[r²SCAN] CaAcIn in #194: magnetic moment = 0.0 μ_B/atom